Formula	Space group	System	Theory	Remark	Lattice contribution to the thermal conductivity at 200 K [W/m·K]	Lattice contribution to the thermal conductivity at 400 K [W/m·K]	Lattice contribution to the thermal conductivity at 600 K [W/m·K]
β-Ga2O3	C2/m	N on O's site, threefold (two tetrahedral Ga neighbors) O site, charge -1, no free-carrier scattering, 1e20 defects/cm³, averaged over directions	HSE06 (partly with r²SCAN force constants) + T-matrix and Boltzmann transport	the same calculation in r2SCAN missed its lab check on dopants that give free carriers; the defect's scattering is probably a little low	26.0	11.4	7.42
zinc-blende GaAs	-	P atom occupying an As lattice site (PAs), uncharged defects, concentration 1×10^20 cm^-3	PBEsol (partly with r²SCAN force constants) + T-matrix and Boltzmann transport	the same calculation in r2SCAN missed its lab check	50.2	23.5	14.9
4H-SiC	-	Mn atom occupying a Si lattice site (MnSi), 4H, Si(k) site, charge state -2, 5 unpaired electrons, free-carrier scattering neglected, defect concentration 1 × 10²⁰ cm⁻³, directionally averaged	PBEsol (partly with r²SCAN force constants) + T-matrix and Boltzmann transport	the same calculation in r2SCAN missed its lab check on dopants that give free carriers; the defect's scattering is probably a little low; leaves out scattering by the defect's spin or reorientation	351	141	94.7
wurtzite AlN	-	C interstitial (C_i), charge state -2, free-carrier scattering neglected, defect concentration 1 × 10²⁰ cm⁻³, directionally averaged	HSE06 (partly with r²SCAN force constants) + T-matrix and Boltzmann transport	the same calculation in r2SCAN missed its lab check on dopants that give free carriers; the defect's scattering is probably a little low; from a small supercell, whose images affect the defect strongly	199	109	78.7
cubic MgO	Fm-3m	B atom occupying a Mg lattice site (BMg), 1×10²⁰ cm⁻³ defects in the -1 charge state, B displaced from the lattice site on relaxation, without phonon–carrier scattering	PBEsol (partly with r²SCAN force constants) + T-matrix and Boltzmann transport	the same calculation in r2SCAN missed its lab check on dopants that give free carriers; the defect's scattering is probably a little low	51.3	28.6	19.5
wurtzite ZnO	P63mc	Au on Zn's site, charge -1, Au relaxed off the site, no free-carrier scattering, 1e20 defects/cm³, averaged over directions	r²SCAN + T-matrix and Boltzmann transport	this method missed its lab check on dopants that give free carriers; the defect's scattering is probably a little low	31.7	18.4	12.9
cubic BAs	-	Sb atom occupying an As lattice site (SbAs), uncharged defects, concentration 1×10^20 cm^-3	PBEsol (partly with r²SCAN force constants) + T-matrix and Boltzmann transport	the same calculation in r2SCAN missed its lab check	296	185	140
alpha-Al2O3	R-3c	Ge on Al's site, charge -1, no free-carrier scattering, 1e20 defects/cm³, averaged over directions	PBEsol (partly with r²SCAN force constants) + T-matrix and Boltzmann transport	the same calculation in r2SCAN missed its lab check on dopants that give free carriers; the defect's scattering is probably a little low	43.1	20.0	13.7
cubic BN	F-43m	Zn interstitial (Zn_i), +2 charge state, 1 × 10²⁰ defects per cm³, excluding phonon scattering by free carriers	HSE06 (partly with r²SCAN force constants) + T-matrix and Boltzmann transport	the same calculation in r2SCAN missed its lab check on dopants that give free carriers; the defect's scattering is probably a little low; from a small supercell, whose images affect the defect strongly	422	238	209
rhombohedral ZnInGaO4	R3m	Sb atom occupying a Zn lattice site (SbZn), ordered structure, charge state +3, phonon-carrier scattering neglected, defect concentration 1×10²⁰ cm⁻³, directionally averaged	HSE06 (partly with r²SCAN force constants) + T-matrix and Boltzmann transport	the same calculation in r2SCAN missed its lab check on dopants that give free carriers; the defect's scattering is probably a little low; the real, disordered material conducts heat much less well	28.4	13.8	9.30
zinc-blende GaP	F-43m	Ge atom occupying a Ga lattice site (GeGa), +1 charge state, 1 × 10²⁰ defects per cm³, excluding phonon scattering by free carriers	r²SCAN + T-matrix and Boltzmann transport	this method missed its lab check on dopants that give free carriers; the defect's scattering is probably a little low	156	67.8	41.0
cubic In2O3	-	As interstitial (As_i), +3 charge state, 1 × 10²⁰ defects per cm³, excluding phonon scattering by free carriers	r²SCAN + T-matrix and Boltzmann transport	this method missed its lab check on dopants that give free carriers; the defect's scattering is probably a little low; rough, as an atom is too loosely held to be harmonic	6.15	4.49	3.67
diamond-cubic Ge	Fd-3m	Mg on Ge's site, charge -2, no free-carrier scattering, 1e20 defects/cm³	HSE06 (partly with r²SCAN force constants) + T-matrix and Boltzmann transport	the same calculation in r2SCAN missed its lab check on dopants that give free carriers	53.0	30.4	21.5
zinc-blende AlAs	-	H interstitial (H_i), -1 charge state, 1 × 10²⁰ defects per cm³, excluding phonon scattering by free carriers	HSE06 (partly with r²SCAN force constants) + T-matrix and Boltzmann transport	the same calculation in r2SCAN missed its lab check on dopants that give free carriers; the defect's scattering is probably a little low	57.3	32.8	23.5
cubic C	Fd-3m	substitutional H dopant (HC), 1×10²⁰ cm⁻³ defects in the +1 charge state, H displaced from the lattice site on relaxation, without phonon–carrier scattering	r²SCAN + T-matrix and Boltzmann transport	this method missed its lab check on dopants that give free carriers	1330	512	411
zinc-blende AlP	-	Ti atom occupying an Al lattice site (TiAl), +1 charge state, 1 × 10²⁰ defects per cm³, excluding phonon scattering by free carriers	HSE06 (partly with r²SCAN force constants) + T-matrix and Boltzmann transport	the same calculation in r2SCAN missed its lab check on dopants that give free carriers; the defect's scattering is probably a little low	86.4	46.4	32.2
cubic BP	-	Sb atom occupying a P lattice site (SbP), uncharged defects, concentration 1×10^20 cm^-3	PBEsol (partly with r²SCAN force constants) + T-matrix and Boltzmann transport	the same calculation in r2SCAN missed its lab check	229	118	84.9
zinc-blende GeSi	-	Fe atom occupying a Ge lattice site (FeGe), ordered model, q = -1, S = 1/2, without phonon-carrier scattering, n_def = 1×10²⁰ cm⁻³	HSE06 (partly with r²SCAN force constants) + T-matrix and Boltzmann transport	the same calculation in r2SCAN missed its lab check on dopants that give free carriers; leaves out scattering by the defect's spin or reorientation; rough, as its electronic state depends on the k-points; the real, disordered material conducts heat much less well	37.2	26.6	21.6
cubic AlSb	F-43m	O atom occupying a Sb lattice site (OSb), 1×10²⁰ cm⁻³ defects in the -1 charge state, O displaced from the lattice site on relaxation, without phonon–carrier scattering	HSE06 (partly with r²SCAN force constants) + T-matrix and Boltzmann transport	the same calculation in r2SCAN missed its lab check on dopants that give free carriers; the defect's scattering is probably a little low	14.9	10.4	8.34
zinc-blende InAs	-	Ga atom occupying an In lattice site (GaIn), uncharged defects, concentration 1×10^20 cm^-3	PBEsol (partly with r²SCAN force constants) + T-matrix and Boltzmann transport	the same calculation in r2SCAN missed its lab check; the host's gap nearly or wholly closes in this functional	26.5	12.2	7.53
diamond cubic Si	Fd-3m	As on Si's site, charge +1, no free-carrier scattering, 1e20 defects/cm³	r²SCAN + T-matrix and Boltzmann transport	this method missed its lab check on dopants that give free carriers	154	76.8	51.9
monoclinic HfO2	-	Al atom occupying a Hf lattice site (AlHf), charge state +1, free-carrier scattering neglected, defect concentration 1 × 10²⁰ cm⁻³, directionally averaged	HSE06 (partly with r²SCAN force constants) + T-matrix and Boltzmann transport	the same calculation in r2SCAN missed its lab check on dopants that give free carriers; the defect's scattering is probably a little low; the host's anharmonic force constants fit less well than usual; rough, as a distortion around the defect is nearly unstable	12.7	7.35	5.35
zinc-blende InP	F-43m	interstitial Ni, neutral, 1e20 defects/cm³	HSE06 (partly with r²SCAN force constants) + T-matrix and Boltzmann transport	the same calculation in r2SCAN missed its lab check; rough, as an atom is too loosely held to be harmonic	30.3	17.3	12.4